First-principles data

- RuNi₃Co₂ (space group P3m1, No. 156): LDA density of states within about 0.2 eV of the Fermi level 1.538 states/eV per atom, spin polarisation near the Fermi level -45.76 %, largest spin moment on one atom 1.666 μB
- V3Pb (space group Cmcm): r²SCAN+rVV10 density of states within about 0.2 eV of the Fermi level 0.737 states/eV per atom
- Mo₃Sb (space group Pm3̄n, No. 223), biaxially strained by +3% in the (001) plane, cell otherwise fixed: SCAN density of states within about 0.2 eV of the Fermi level 0.692 states/eV per atom
- Pd₅AuC₂ (space group C2, No. 5): r²SCAN density of states within about 0.2 eV of the Fermi level 0.309 states/eV per atom
- YbPt5 (space group Cm), +2% biaxial strain in the (001) plane: MS-PBEl density of states within about 0.2 eV of the Fermi level 0.866 states/eV per atom
- Mo₄AlRuN₂ (space group P6̄m2, No. 187), uniaxial [112̄0] strain of -1.5%: GGA-PBEsol density of states within about 0.2 eV of the Fermi level 0.620 states/eV per atom, energy relative to the unstrained cell 2.015 meV/atom, uniaxial stress, positive in tension -3.878 GPa
- Cu4AgAl5 (space group P4/mmm), -1.2% uniaxial strain along [110]: r²SCAN density of states within about 0.2 eV of the Fermi level 0.305 states/eV per atom
- PdZrF₆ (space group R3̄, No. 148): r²SCAN+rVV10 density of states within about 0.2 eV of the Fermi level 1.061 states/eV per atom
- WNi4Al3 (space group I4/mmm), -1% uniaxial strain along [001]: HSE density of states within about 0.2 eV of the Fermi level 0.322 states/eV per atom
- CaCuO₂ (space group Cmmm, No. 65), -1.5% (010) biaxial strain: GGA-PBEsol density of states within about 0.2 eV of the Fermi level 0.271 states/eV per atom, energy relative to the unstrained cell 4.548 meV/atom, mean in-plane stress, positive in tension -4.358 GPa
- Y₂Fe₃RuGe₄ (space group C222, No. 21): vdW-DF-C09 density of states within about 0.2 eV of the Fermi level 0.909 states/eV per atom, spin polarisation near the Fermi level -41.06 %, largest spin moment on one atom 0.908 μB
- 2H-NbSe2 (space group P63/mmc): vdW-DF3-opt2 (remark: doubtful: a label or description may not fit the structure that was computed) density of states within about 0.2 eV of the Fermi level 0.970 states/eV per atom
- B2 NiHf: HSE density of states within about 0.2 eV of the Fermi level 0.631 states/eV per atom, mean Fermi velocity 6.136 10⁵ m/s, shear modulus (Hill average) 36.60 GPa, Young's modulus (Hill average) 102.0 GPa, elastic constant C11 199.3 GPa, elastic constant C12 140.0 GPa
- Ta₄VTi₅ (space group P4/mmm, No. 123): r²SCAN density of states within about 0.2 eV of the Fermi level 1.885 states/eV per atom
- GeSiC (space group Ima2), at 1.5 GPa: GGA-PBEsol density of states within about 0.2 eV of the Fermi level 0.399 states/eV per atom
- CdSrCrSnO₆ (space group F4̄3m, No. 216): r²SCAN (remark: doubtful: the average over energy may be far from the value at the Fermi level itself, and can even change the other way) density of states within about 0.2 eV of the Fermi level 0.362 states/eV per atom
- InPSTe2 (space group Imm2), at 1 GPa: r²SCAN (remark: doubtful) density of states within about 0.2 eV of the Fermi level 0.339 states/eV per atom
- Hf₂Ti₄PtSb (space group Pm, No. 6): r²SCAN density of states within about 0.2 eV of the Fermi level 0.867 states/eV per atom
- Ti₄IrNi₃ (space group R3̄m, No. 166), -0.8% (0001) biaxial strain: LDA density of states within about 0.2 eV of the Fermi level 1.265 states/eV per atom
- B2 RuGa (space group Pm3̄m, No. 221), biaxially strained by +1.5% in the (001) plane, cell otherwise fixed: TM density of states within about 0.2 eV of the Fermi level 0.907 states/eV per atom, mean Fermi velocity 4.757 10⁵ m/s, energy relative to the unstrained cell 8.419 meV/atom, mean in-plane stress, positive in tension 6.455 GPa
- PdPtSi₂ (space group P4mm, No. 99), uniaxial [100] strain of -1%: HSE density of states within about 0.2 eV of the Fermi level 0.133 states/eV per atom, energy relative to the unstrained cell 0.173 meV/atom, uniaxial stress, positive in tension -0.459 GPa
- Sr₂RhZnN (space group P4/mmm, No. 123): GGA-PBEsol density of states within about 0.2 eV of the Fermi level 0.419 states/eV per atom, shear modulus (Hill average) 37.81 GPa, Young's modulus (Hill average) 96.06 GPa, elastic constant C11 117.5 GPa, elastic constant C12 14.46 GPa, elastic constant C13 33.60 GPa
- Mn₅Fe₂Pt₃ (space group P4/mmm, No. 123), at the lattice parameters of Mn₅Fe₂Ni₃: HSE density of states within about 0.2 eV of the Fermi level 0.252 states/eV per atom, spin polarisation near the Fermi level 91.63 %, largest spin moment on one atom 4.073 μB
- Ni3B2 (space group Immm): WC density of states within about 0.2 eV of the Fermi level 0.398 states/eV per atom